Task: estimate the HSE06 result for a neutral Al vacancy (site 1 of 4) in Sr3CaAl8 in Cm (periodic cell with 36 atoms).
Answer: density of states within about 0.4 eV of the Fermi level 0.426 states/eV per atom